- baddeleyite-type HfO$_{2}$, barium-on-hafnium substitution adjacent to copper at an interstitial site, charge 0, spin 1/2, about C1 symmetry, nucleus: Hf with 7 O at 2.05 to 2.30 Å, 3.8 Å from the atom with the most spin: r2SCAN on HSE06 geometries (remark: hardly checked against measurements for such a metal; the isotropic part lacks core polarization) isotropic ¹⁷⁷Hf hyperfine coupling a 4.97 MHz, axial ¹⁷⁷Hf hyperfine coupling b (A∥ = a + 2b) 1.11 MHz